DFT results

| compound | case | theory | remark | shortest bond length Ru-Ru [Å] | longest bond length Ru-Ru [Å] | bond length Ru-F (to the adsorbate) [Å] | bond length Ru-Mo (to the adsorbate) [Å] |
|---|---|---|---|---|---|---|---|
| clean Ru(0001) surface | surface Ru atom (bonded to 9 Ru, and to F and Mo of the adsorbate; level with the adsorbate-free surface's top heavy atom) beside intact adsorbed MoF6, at a coverage of 0.99/nm² | r2SCAN+rVV10 | at best metastable, as a reacted form is lower | 2.54 | 2.92 | 2.12 | 2.47 |